Simulation summary

compound  symmetry  system  functional  work function Φ [eV]  experiment
YB12  Fm-3m  (001) surface, 7.5 Å film  DFT-PBE  5.19  YB12 (Fm-3m): work function 4.6 eV